First-principles data

elementary step Ir(CH2CHCH2)3* + O* → Ir(CH2CHCH2)2* + CH2CH(CH2)O* on Ir(111)
functional: RPBE//rev-vdW-DF2
remark: only an estimate, as no saddle converged
activation barrier from the separately adsorbed reactants: 0.53 eV

elementary step CH3C(CH2)N* + O* → CH3C(CH)N* + OH* on Mo(110)
functional: r2SCAN+rVV10//rev-vdW-DF2
remark: the same calculation in rev-vdW-DF2 missed its lab check
activation barrier from the separately adsorbed reactants: 1.30 eV

reaction Sc(C2H5)Cp2* + H* → ScCp2* + C2H6* on Al/Sc-terminated Al3Sc(111)
functional: RPBE//rev-vdW-DF2
activation barrier from the separately adsorbed reactants: 0.84 eV

surface reaction H2* + F* → HF* + H* on the Ru(0001) surface
functional: RPBE//rev-vdW-DF2
activation barrier from the separately adsorbed reactants: 0.35 eV

surface reaction WOF4* + SiCl3* ⟶ WOF3* + SiCl3F* on the Si-terminated tetragonal WSi2(112) slab
functional: rev-vdW-DF2
remark: this method missed its lab check; further bonds break past the saddle
activation barrier from the separately adsorbed reactants: 0.81 eV

reaction Mo((CH3)3CN)2(N(CH3)2)(NH)* + H* → Mo((CH3)3CN)2(NH)* + HN(CH3)2* on Mo/N-terminated β-Mo2N(001)
functional: r2SCAN+rVV10//rev-vdW-DF2
remark: the same calculation in rev-vdW-DF2 missed its lab check; the program warned about an electronic state; the saddle is only one stage's, and another may be higher; DFT didn't follow the whole path
activation barrier from the separately adsorbed reactants: 1.70 eV

step in which adsorbed HfCl4 and adsorbed H react to give adsorbed HfCl3 and adsorbed HCl on Hf/N-terminated HfN(100)
functional: RPBE//rev-vdW-DF2
remark: the program warned about an electronic state; freeing the products takes more than this barrier; probably too high; only an estimate, as no saddle converged; a reactant or product has no intact minimum
activation barrier from the separately adsorbed reactants: 2.91 eV

the reaction Me-amd* + NH3* → HMe-amd* + NH2* on Ni(111), HMe-amd: N,N'-dimethylacetamidine, Me-amd: N,N'-dimethylacetamidinate
functional: optB88-vdW//rev-vdW-DF2
remark: the same calculation in rev-vdW-DF2 missed its lab check
activation barrier from the separately adsorbed reactants: 0.85 eV

surface reaction RuH* + H* → Ru* + H2* on the Al-terminated RuAl(100) surface
functional: RPBE//rev-vdW-DF2
remark: the saddle is only one stage's, and another may be higher; DFT didn't follow the whole path; the top lies below the separated reactants or products
activation barrier from the separately adsorbed reactants: 0.07 eV

the reaction RhF5* + AlH3F* → RhHF5* + AlH2F* on Al/Rh-terminated RhAl(110)
functional: rev-vdW-DF2
remark: this method missed its lab check; only an estimate, as no saddle converged; further bonds break past the saddle
activation barrier from the separately adsorbed reactants: 1.48 eV

elementary step CH3C(CH)O* + O* → CH3C(C)O* + OH* on Rh(111)
functional: rev-vdW-DF2
remark: this method missed its lab check
activation barrier from the separately adsorbed reactants: 1.48 eV

reaction Co(Cp)* + O* → Co* + cyclo[CH(O)CHCHCHCH]* on Co(0001)
functional: optB88-vdW//rev-vdW-DF2
remark: the same calculation in rev-vdW-DF2 missed its lab check; the saddle is only one stage's, and another may be higher; a lower path, on which other bonds change too, may exist; DFT didn't follow the whole path
activation barrier from the separately adsorbed reactants: 2.41 eV

TaI5* + AlH3* → AlH3I* + TaI4* on Al3Ta(110) (Al termination)
functional: optB88-vdW//rev-vdW-DF2
remark: the same calculation in rev-vdW-DF2 missed its lab check; further bonds break past the saddle
activation barrier from the separately adsorbed reactants: 0.51 eV

H2O* + Cl* → HCl* + OH* on Si-terminated NiSi2(111)
functional: r2SCAN+rVV10//rev-vdW-DF2
remark: the same calculation in rev-vdW-DF2 missed its lab check; a lower minimum lies just before the saddle; the top lies below the separated reactants or products
activation barrier from the separately adsorbed reactants: 0.22 eV

MoF5* + SiI3* → MoF4* + SiFI3* on Mo3Si(110) (Si termination)
functional: optB88-vdW//rev-vdW-DF2
remark: the same calculation in rev-vdW-DF2 missed its lab check
activation barrier from the separately adsorbed reactants: 1.23 eV

reaction Ti(N(CH3)2)2Cl* + Al(CH3)3Cl* → Ti(N(CH3)2)2(CH3)Cl* + Al(CH3)2Cl* on Al-terminated Al3Ti(110)
functional: optB88-vdW//rev-vdW-DF2
remark: the same calculation in rev-vdW-DF2 missed its lab check
activation barrier from the separately adsorbed reactants: 1.13 eV

reaction Al(CH3)3* + CuCl* → Al(CH3)3Cl* + Cu* on the Al-terminated θ-CuAl2(001) surface
functional: RPBE//rev-vdW-DF2
activation barrier from the separately adsorbed reactants: 0.40 eV

elementary step NH3* + Cl* → NH2* + HCl* on Cu(111)
functional: rev-vdW-DF2
remark: this method missed its lab check; the top lies below the separated reactants or products
activation barrier from the separately adsorbed reactants: 1.63 eV

the reaction NH2* + O* → NH* + OH* on Pt(111)
functional: optB88-vdW//rev-vdW-DF2
remark: the same calculation in rev-vdW-DF2 missed its lab check
activation barrier from the separately adsorbed reactants: 0.99 eV

step in which adsorbed H2O and adsorbed I react to give adsorbed HI and adsorbed OH on Al/Ni-terminated NiAl(110)
functional: rev-vdW-DF2
remark: this method missed its lab check
activation barrier from the separately adsorbed reactants: 1.19 eV

reaction H2O* + O* → 2 OH* on N-terminated ε-TaN(10-11)
functional: RPBE//rev-vdW-DF2
activation barrier from the separately adsorbed reactants: 0.49 eV

reaction Si2H6* + I* → SiH3SiH2* + HI* on Si-terminated ZrSi2(021) (axes c < a < b)
functional: rev-vdW-DF2
remark: this method missed its lab check; a pose with a barely broken bond is lower; the path may rise further; only an estimate, as no saddle converged
activation barrier from the separately adsorbed reactants: 0.98 eV

conversion of HfCl4* and H* to HfCl3* and HCl* on the Si-terminated (210) facet of HfSi (unit cell with b < c < a)
functional: optB88-vdW//rev-vdW-DF2
remark: the same calculation in rev-vdW-DF2 missed its lab check; a reactant or product has no intact minimum
activation barrier from the separately adsorbed reactants: 2.13 eV

Al(CH3CH(CH2)CH3)2 + CoCl2 → Al(CH3CH(CH2)CH3)2Cl + CoCl (all species adsorbed, CoAl(110), Al/Co termination)
functional: rev-vdW-DF2
remark: this method missed its lab check; the program warned about an electronic state; the barrier may be too low, as DFT didn't follow the whole path
activation barrier from the separately adsorbed reactants: 0.41 eV